First-principles data

formula; space group; system; method; remark; result
tetragonal CaMnFeSi2(100); I-4m2; 3.8 Å thick layer; BLYP; -; vacuum work function 2.84 eV
trigonal Hf3C2N(10-10); P-3m1; 5.6 Å thick layer; vdW-DF-cx; -; density of states within about 0.2 eV of the Fermi energy 0.581 states/eV per atom
orthorhombic Ag2Cu2O3; Fddd; As_O defect (next to 4 Cu), 1 in every 12 substituted; BEEF-vdW; doubtful: it includes the strain energy of another functional's geometry; ΔE_sub 1.64 eV
orthorhombic Rb3AuSn4(100); Pmmn; 10.6 Å thick layer; r²SCAN+D3(BJ); -; ionization energy 3.05 eV
orthorhombic CsRbTlSb; Imm2; -; MS-B86bl; doubtful: it includes the strain energy of another functional's geometry; formation enthalpy -0.29 eV atom⁻¹
In3Al2AsSb4; C2; (100) surface, 5.0 Å film; HSE06; -; calculated VBM–CBM gap 1.30 eV
NiAu2Zn; P4mm; (110) surface, 4.0 Å film; SG4; doubtful: it includes the strain energy of another functional's geometry; surface energy 1.39 J/m2
rhombohedral ZnGeSn2O6; R3; Cu_Zn defect, 1 in every 4 substituted; PBEsol; -; "calculated maximum gap around the Fermi energy 0.737 eV; calculated HOMO-LUMO energy gap ΔEHL 0.000 eV"